DFT results

Q: What does r2SCAN give for rhombohedral Pb2CdSn2S5 (space group R-3m, rhombohedral) (-0.5% (0001) biaxial strain)?
A: The energy relative to the unstrained cell is 0.403 meV/atom and the mean in-plane stress, positive in tension is -0.470 GPa.

Task: estimate the PBEsol result for monoclinic niobium diphosphide (space group C2/m, monoclinic) (+3% biaxial strain parallel to (001), zero out-of-plane strain).
Answer: energy relative to the unstrained cell 32.37 meV/atom and mean in-plane stress, positive in tension 10.23 GPa

Task: estimate the PBEsol result for rhombohedral LiSc2BiO6 (space group R3, rhombohedral) (-1.5% (0001) biaxial strain).
Answer: energy relative to the unstrained cell 4.404 meV/atom and mean in-plane stress, positive in tension -4.013 GPa

Q: What does SevenNet-l3i5 (machine-learned potential) give for rhombohedral Ti2CoCuAl4 (space group R-3m, rhombohedral) (+1% (11-20) biaxial strain)?
A: The energy relative to the unstrained cell is 1.213 meV/atom and the mean in-plane stress, positive in tension is 1.346 GPa.

Q: What does rev-vdW-DF2 give for monoclinic lead metastannate (space group C2/m, monoclinic) (+0.75% (001) biaxial strain)?
A: The energy relative to the unstrained cell is 0.887 meV/atom and the mean in-plane stress, positive in tension is 1.418 GPa.

Task: estimate the HSE06+D3(BJ) result for rhombohedral Sb (space group R-3m) (+3% shear strain between [11-20] and [0001]).
Answer: energy relative to the unstrained cell 4.177 meV/atom and shear stress 1.755 GPa

Task: estimate the GFN1-xTB (tight binding) result for tetragonal Pb3CdSe4 (space group P4/mmm, tetragonal) (+2% (100) biaxial strain).
Answer: energy relative to the unstrained cell 7.576 meV/atom and mean in-plane stress, positive in tension 2.266 GPa

Task: estimate the r2SCAN result for half-Heusler YNiBi (-1% (001) biaxial strain).
Answer: energy relative to the unstrained cell 3.001 meV/atom and mean in-plane stress, positive in tension -2.120 GPa

Q: What does PET-OMat-S (machine-learned potential) give for orthorhombic iron tetraboride (space group Pnnm, orthorhombic) (+3% (001) biaxial strain)?
A: The energy relative to the unstrained cell is 20.54 meV/atom and the mean in-plane stress, positive in tension is 13.29 GPa.

Task: estimate the PBEsol result for MgZn6Se5Te2 (space group R3m) (+1.6% biaxial strain in the (0001) plane).
Answer: energy relative to the unstrained cell 3.905 meV/atom and mean in-plane stress, positive in tension 1.673 GPa

Task: estimate the LDA result for ZrTiS4 (space group P2/m) (-3% biaxial strain in the (100) plane).
Answer: energy relative to the unstrained cell 19.62 meV/atom and mean in-plane stress, positive in tension -5.214 GPa

Q: What does PET-OMat-S+D3(BJ) (machine-learned potential) give for hexagonal Hg3S2Se (space group P63mc, hexagonal) (+3% biaxial strain parallel to (0001), zero out-of-plane strain)?
A: The energy relative to the unstrained cell is 16.44 meV/atom and the mean in-plane stress, positive in tension is 3.023 GPa.

Task: estimate the PET-MAD-S 1.6 (machine-learned potential) result for Ba6MgPbO2 (space group Fm-3m) (+2% biaxial strain in the (001) plane).
Answer: energy relative to the unstrained cell 5.387 meV/atom and mean in-plane stress, positive in tension 1.255 GPa

Task: estimate the rigid-ion Morse (force field) result for monoclinic ordered Sn0.5Si0.5O2 (space group Cc, monoclinic) ([001]–[010] shear strain: +1.5%) (remark: doubtful: it relaxed to a cell whose proportions differ from the given one's by over 8%).
Answer: energy relative to the unstrained cell -0.094 meV/atom and shear stress -0.118 GPa

Task: estimate the PET-OMat-S (machine-learned potential) result for tetragonal Ca2NiN2 (space group I4/mmm, tetragonal) ([001]–[110] shear strain: +2.4%).
Answer: energy relative to the unstrained cell 0.860 meV/atom and shear stress 0.714 GPa

Task: estimate the PBEsol result for monoclinic calcium pyroniobate (space group C2/m, monoclinic) (-2% (001) biaxial strain).
Answer: energy relative to the unstrained cell 5.440 meV/atom and mean in-plane stress, positive in tension -2.647 GPa

Q: What does PET-OMAD-S (machine-learned potential) give for hexagonal Nb4Ga3 (space group P6/mmm, hexagonal) (uniaxial [1-100] strain of +1%, laterally clamped)?
A: The energy relative to the unstrained cell is 1.116 meV/atom and the uniaxial stress, positive in tension is 2.237 GPa.

Q: What does SevenNet-0+D3(BJ) (machine-learned potential) give for monoclinic BaAs2O6 (space group C2/c, monoclinic) (uniaxially strained by +0.75% along [001])?
A: The energy relative to the unstrained cell is 0.278 meV/atom and the uniaxial stress, positive in tension is 0.836 GPa.

Task: estimate the PBEsol result for monoclinic tungsten trioxide (space group P21/c, monoclinic) (+0.5% (010) biaxial strain).
Answer: energy relative to the unstrained cell 0.344 meV/atom and mean in-plane stress, positive in tension 0.886 GPa

Task: estimate the PET-MAD-S 1.6 (machine-learned potential) result for monoclinic In3Ga3PSb5 (space group Pm, monoclinic) (uniaxial [001] strain of +2.4%, laterally clamped).
Answer: energy relative to the unstrained cell 4.984 meV/atom and uniaxial stress, positive in tension 2.161 GPa

Task: estimate the PBEsol result for orthorhombic In4GaP3As2 (space group Imm2, orthorhombic) (+2% biaxial strain parallel to (001), zero out-of-plane strain).
Answer: energy relative to the unstrained cell 8.391 meV/atom and mean in-plane stress, positive in tension 2.578 GPa

Task: estimate the WC result for PbTe (space group P63/mmc) (+1% uniaxial strain along [0001]).
Answer: energy relative to the unstrained cell 0.400 meV/atom, uniaxial stress, positive in tension 0.398 GPa and median energy of the optical transitions 2.147 eV

Q: What does PET-OMat-S (machine-learned potential) give for cubic WCu3 (space group Fm-3m, cubic) (-3.6% (001) biaxial strain)?
A: The energy relative to the unstrained cell is 5.201 meV/atom and the mean in-plane stress, positive in tension is -1.290 GPa.

Task: estimate the MS2 result for PtLi7 (space group Fm-3m) (+3% biaxial strain in the (001) plane).
Answer: energy relative to the unstrained cell 1.176 meV/atom and mean in-plane stress, positive in tension 0.353 GPa

Task: estimate the rev-vdW-DF2 result for monoclinic SnGeSeTe (space group Pm, monoclinic) (+3% biaxial strain parallel to (001), zero out-of-plane strain).
Answer: energy relative to the unstrained cell 10.52 meV/atom and mean in-plane stress, positive in tension 1.943 GPa

Task: estimate the SevenNet-0 (machine-learned potential) result for tetragonal gadolinium oxychloride (space group P4/nmm, tetragonal) (uniaxially strained by +3% along [001]).
Answer: energy relative to the unstrained cell 1.052 meV/atom and uniaxial stress, positive in tension 0.477 GPa

Task: estimate the MACE-MPA-0+D3(BJ) (machine-learned potential) result for trigonal In5Ga3Se7S (space group P3m1, trigonal) (+2.4% biaxial strain parallel to (0001), zero out-of-plane strain).
Answer: energy relative to the unstrained cell 9.586 meV/atom and mean in-plane stress, positive in tension 2.171 GPa

Task: estimate the PBEsol result for cubic ordered Cd0.25Hg0.75S (space group P-43m, cubic) (-1.5% (110) biaxial strain).
Answer: energy relative to the unstrained cell 3.091 meV/atom and mean in-plane stress, positive in tension -1.246 GPa

Q: What does r2SCAN give for orthorhombic YRuIr (space group Imma, orthorhombic) (-3.6% biaxial strain parallel to (001), zero out-of-plane strain)?
A: The energy relative to the unstrained cell is 69.03 meV/atom and the mean in-plane stress, positive in tension is -18.72 GPa.

Task: estimate the PET-OMat-S (machine-learned potential) result for pyrochlore scandium disilicate ([001]–[110] shear strain: +2.25%).
Answer: energy relative to the unstrained cell 1.852 meV/atom and shear stress 2.822 GPa

Task: estimate the mBEEF result for trigonal HgAsSb (space group P3m1, trigonal) (+1% (0001) biaxial strain) (remark: doubtful).
Answer: energy relative to the unstrained cell 0.513 meV/atom

Task: estimate the MACE-MPA-0 (machine-learned potential) result for trigonal Mg2CdZnS4 (space group P3m1, trigonal) (-1.2% (0001) biaxial strain).
Answer: energy relative to the unstrained cell 2.141 meV/atom and mean in-plane stress, positive in tension -1.249 GPa